Calculated properties

Formula & Space group & Case & Functional & Result \\
\hline
Pt$_2$Pd$_2$GeSi$_3$ & #6 & substitutional bismuth on the silicon site (site 3 of 3), -1.6% biaxial strain in the (001) plane (indexed on the ordered cell), 8.33% Bi doping & DFT (r2SCAN) & density of states within about 0.4 eV of the Fermi level 0.303 states/eV per atom \\
HfTi$_2$MoN$_2$ & #5 & - & PET-OMAD-S (machine-learned potential) & volume 12.8 Å³/atom \\